Computed values

With r²SCAN+rVV10, we obtain for NaLiWS$_4$ (space group Cmcm, #63) a hole mass (along a) of 1.2 m_e, a hole mass (along b) of 1.3 m_e and a hole mass (along c) of 1.6 m_e.

Calculations on C$_9$H$_{13}$NO$_6$S (space group P2$_1$, #4) with r²SCAN+rVV10 yield a hole mass (along b) of 9.6 m_e and a hole mass (at 3° from a) of 17 m_e.